Simulation summary

orthorhombic NbW3Mo6 [#38] by r2SCAN (remark: doubtful) → mixing energy relative to W2Mo3 and Nb2Mo3 in the I4/mmm structure -9.548 meV per atom